Simulation summary

1. gallium zinc oxide (amorphous, 1 Ga per 1 Zn), O atom (neighbours Ga at 1.83 Å (which has 3 O), Ga at 1.86 Å (4 O), Zn at 2.18 Å (4 O); 2.8 Å from the defect) at an O vacancy (charge +1; the missing O was bonded to 1 Ga and 2 Zn; nearest metals Zn at 1.7 Å, Ga at 1.9 Å, Zn at 2.1 Å, Ga at 3.1 Å and Ga at 3.4 Å): LAK on r2SCAN geometries (remark: a learned potential made the glass; this form is never the stable one in HSE06) site-projected s spin magnetisation (PAW sphere) 0.005 electrons, atomic p spin population (PAW sphere) 0.080 electrons
2. amorphous Ga-Zn oxide (Ga:Zn = 5:1), Zn atom (neighbours O at 2.01, 2.04, 2.05, 2.06 and 2.12 Å; nearest metal Ga at 2.93 Å; 5.01 Å from the defect) at an O vacancy (charge +1; the missing O was bonded to 2 Ga and 1 Zn; nearest metals Ga at 1.8 Å, Zn at 2.0 Å, Ga at 2.7 Å, Ga at 3.2 Å and Ga at 3.7 Å): LAK on r2SCAN geometries (remark: a learned potential made the glass; this form is never the stable one in HSE06) site-projected s spin magnetisation (PAW sphere) 0.002 electrons, atomic p spin population (PAW sphere) 0.002 electrons, local d spin magnetization in the PAW sphere 0.001 electrons
3. a-InGaZnO4 (low density, 5.24 g/cc), O atom (neighbours Zn at 2.03 Å (which has 4 O), Zn at 2.05 Å (4 O), In at 2.16 Å (5 O), In at 2.26 Å (5 O); 2.39 Å from the defect) at interstitial H (charge 0; as H on metal; nearest metals Zn at 1.7 Å, Zn at 1.8 Å, In at 3.0 Å, Zn at 3.1 Å and Ga at 3.5 Å): LAK on r2SCAN geometries (remark: a learned potential made the glass; the structure isn't a minimum in HSE06; this form is never the stable one in HSE06) site-projected s spin magnetisation (PAW sphere) 0.005 electrons, atomic p spin population (PAW sphere) 0.127 electrons
4. amorphous Ga-Zn oxide (Ga:Zn = 1:5), Zn atom (neighbours O at 1.88, 1.95, 1.97 and 2.08 Å; nearest metal Zn at 2.70 Å; 4.21 Å from the defect) at interstitial H (charge 0; as H on metal; nearest metals Zn at 1.8 Å, Zn at 1.8 Å, Zn at 2.6 Å, Zn at 2.7 Å and Zn at 3.1 Å): HSE06 on r2SCAN geometries (remark: a learned potential made the glass; the structure isn't a minimum in HSE06; this form is never the stable one in HSE06) site-projected s spin magnetisation (PAW sphere) -0.002 electrons, atomic p spin population (PAW sphere) 0.001 electrons, local d spin magnetization in the PAW sphere 0.007 electrons
5. amorphous In-Ga-Zn oxide (In:Ga:Zn = 1:3:6), O atom (neighbours Ga at 1.82 Å (which has 3 O), Ga at 1.85 Å (4 O), In at 2.28 Å (5 O); 3.26 Å from the defect) at an O vacancy (charge +1; the missing O was bonded to 1 Ga and 3 Zn; nearest metals Ga at 1.8 Å, Zn at 1.9 Å, Zn at 2.3 Å, Zn at 2.7 Å and Zn at 3.0 Å): r²SCAN (remark: a learned potential made the glass; this form is never the stable one in HSE06) site-projected s spin magnetisation (PAW sphere) 0.003 electrons, atomic p spin population (PAW sphere) 0.041 electrons
6. amorphous In-Ga-Zn oxide (In:Ga:Zn = 1:1:2), O atom (neighbours Ga at 1.84 Å (which has 4 O), Zn at 1.94 Å (4 O), In at 2.06 Å (5 O); 2.62 Å from the defect) at an O vacancy (charge +1; the missing O was bonded to 1 In, 1 Ga and 2 Zn; nearest metals Zn at 2.2 Å, Ga at 2.3 Å, In at 2.5 Å, Zn at 2.7 Å and Zn at 2.9 Å): LAK on r2SCAN geometries (remark: a learned potential made the glass; this form is never the stable one in HSE06) site-projected s spin magnetisation (PAW sphere) 0.008 electrons, atomic p spin population (PAW sphere) 0.047 electrons
7. amorphous In-Ga-Zn-O (In:Ga:Zn = 3:1:1), Ga atom (neighbours O at 1.86, 1.87, 1.88 and 1.89 Å; nearest metal Ga at 2.98 Å; 3.97 Å from the defect) at an O vacancy holding one H (charge 0; as H on metal; the missing O was bonded to 2 In, 1 Ga and 1 Zn; nearest metals In at 2.0 Å, In at 2.1 Å, In at 2.5 Å, Zn at 2.6 Å and Ga at 3.2 Å): HSE06 on r2SCAN geometries (remark: a learned potential made the glass; this form is never the stable one in HSE06) site-projected s spin magnetisation (PAW sphere) 0.003 electrons, atomic p spin population (PAW sphere) 0.004 electrons, local d spin magnetization in the PAW sphere 0.001 electrons
8. gallium zinc oxide (amorphous, 1 Ga per 2 Zn), Zn atom (neighbours O at 1.98, 1.98, 2.02 and 2.36 Å; nearest metal Zn at 2.81 Å; 1.38 Å from the defect) at an O vacancy (charge +1; the missing O was bonded to 1 Ga and 2 Zn; nearest metals Zn at 1.4 Å, Ga at 1.8 Å, Zn at 3.0 Å, Zn at 3.3 Å and Ga at 3.4 Å): LAK on r2SCAN geometries (remark: a learned potential made the glass; this form is never the stable one in HSE06) site-projected s spin magnetisation (PAW sphere) 0.013 electrons, atomic p spin population (PAW sphere) 0.022 electrons, local d spin magnetization in the PAW sphere 0.023 electrons
9. indium gallium oxide (amorphous, 1 In per 5 Ga), Ga atom (neighbours O at 1.86, 1.89 and 1.94 Å; nearest metal In at 2.99 Å; 2.01 Å from the defect) with the most spin in its sphere at an O vacancy holding one H (charge 0; as H on metal; the missing O was bonded to 1 In and 2 Ga; nearest metals Ga at 1.8 Å, Ga at 2.0 Å, In at 2.1 Å, Ga at 3.6 Å and Ga at 3.6 Å): HSE06 on r2SCAN geometries (remark: a learned potential made the glass; it may ionize in a larger cell; this form is never the stable one in HSE06) site-projected s spin magnetisation (PAW sphere) 0.203 electrons, atomic p spin population (PAW sphere) 0.124 electrons, local d spin magnetization in the PAW sphere 0.003 electrons
10. amorphous In-Ga-Zn oxide (In:Ga:Zn = 3:1:2), In atom (neighbours O at 2.08, 2.09, 2.12, 2.19 and 2.33 Å; nearest metal Ga at 3.15 Å; 2.22 Å from the defect) at an O vacancy (charge +1; the missing O was bonded to 4 In; nearest metals In at 1.9 Å, In at 2.2 Å, In at 2.3 Å, In at 2.4 Å and Ga at 3.4 Å): r²SCAN (remark: a learned potential made the glass; it may ionize in a larger cell) site-projected s spin magnetisation (PAW sphere) 0.003 electrons, atomic p spin population (PAW sphere) 0.001 electrons, local d spin magnetization in the PAW sphere 0.002 electrons
11. amorphous Ga2O3, Ga atom (neighbours O at 1.84, 1.90, 1.93 and 2.03 Å; nearest metal Ga at 3.11 Å; 1.94 Å from the defect) at an O vacancy holding one H (charge 0; as H on metal; the missing O was bonded to 3 Ga; nearest metals Ga at 1.8 Å, Ga at 1.8 Å, Ga at 1.9 Å, Ga at 3.1 Å and Ga at 3.7 Å): LAK on r2SCAN geometries (remark: a learned potential made the glass; this form is never the stable one in HSE06) site-projected s spin magnetisation (PAW sphere) 0.003 electrons, atomic p spin population (PAW sphere) 0.003 electrons, local d spin magnetization in the PAW sphere 0.001 electrons
12. amorphous In-Ga-Zn-O (In:Ga:Zn = 2:3:1), In atom (neighbours O at 2.08, 2.09, 2.11, 2.16 and 2.17 Å; nearest metal Ga at 3.10 Å; 4.34 Å from the defect) at an O vacancy (charge +1; the missing O was bonded to 2 In and 1 Ga; nearest metals Ga at 1.8 Å, In at 2.5 Å, In at 2.5 Å, Zn at 2.9 Å and Ga at 3.0 Å): LAK on r2SCAN geometries (remark: a learned potential made the glass; it may ionize in a larger cell; this form is never the stable one in HSE06) site-projected s spin magnetisation (PAW sphere) 0.004 electrons, atomic p spin population (PAW sphere) 0.001 electrons, local d spin magnetization in the PAW sphere 0.000 electrons
13. amorphous In-Ga-Zn-O (In:Ga:Zn = 10:1:1), O atom (neighbours Ga at 1.91 Å (which has 4 O), In at 2.12 Å (5 O), In at 2.19 Å (5 O); H at 2.20 Å; 2.2 Å from the defect) at interstitial H (charge 0; as H on metal; nearest metals Zn at 1.7 Å, In at 2.2 Å, In at 2.8 Å, In at 3.0 Å and Ga at 3.2 Å): HSE06 on r2SCAN geometries (remark: a learned potential made the glass; the structure isn't a minimum in HSE06; this form is never the stable one in HSE06) site-projected s spin magnetisation (PAW sphere) 0.007 electrons, atomic p spin population (PAW sphere) 0.132 electrons
14. indium gallium oxide (amorphous, 1 In per 1 Ga), In atom (neighbours O at 2.06, 2.07, 2.10 and 2.12 Å; nearest metal Ga at 3.18 Å; 2.13 Å from the defect) at an O vacancy (charge +1; the missing O was bonded to 2 In and 1 Ga; nearest metals Ga at 2.0 Å, In at 2.1 Å, In at 2.2 Å, Ga at 3.7 Å and In at 3.7 Å): r²SCAN (remark: a learned potential made the glass; this form is never the stable one in HSE06) site-projected s spin magnetisation (PAW sphere) 0.031 electrons, atomic p spin population (PAW sphere) 0.019 electrons, local d spin magnetization in the PAW sphere 0.009 electrons
15. amorphous In-Ga-Zn-O (In:Ga:Zn = 1:4:1), In atom (neighbours O at 2.15, 2.16, 2.17, 2.23, 2.26 and 2.34 Å; nearest metal Ga at 3.10 Å; 4.9 Å from the defect) at an O vacancy holding one H (charge 0; as H on metal; the missing O was bonded to 2 Ga and 1 Zn; nearest metals Ga at 1.7 Å, Ga at 2.0 Å, Zn at 2.2 Å, Ga at 3.3 Å and Ga at 3.3 Å): HSE06 on r2SCAN geometries (remark: a learned potential made the glass; it may ionize in a larger cell; this form is never the stable one in HSE06) site-projected s spin magnetisation (PAW sphere) 0.009 electrons, atomic p spin population (PAW sphere) 0.002 electrons, local d spin magnetization in the PAW sphere 0.000 electrons
16. indium zinc oxide (amorphous, 5 In per 1 Zn), In atom (neighbours O at 2.14, 2.19, 2.19, 2.19, 2.25 and 2.27 Å; nearest metal In at 3.21 Å; 4.84 Å from the defect) at an O vacancy (charge +1; the missing O was bonded to 4 In; nearest metals In at 1.9 Å, In at 2.1 Å, In at 2.4 Å, In at 2.9 Å and In at 3.7 Å): HSE06 on r2SCAN geometries (remark: a learned potential made the glass; it may ionize in a larger cell; this form is never the stable one in HSE06) site-projected s spin magnetisation (PAW sphere) 0.003 electrons, atomic p spin population (PAW sphere) 0.001 electrons, local d spin magnetization in the PAW sphere 0.000 electrons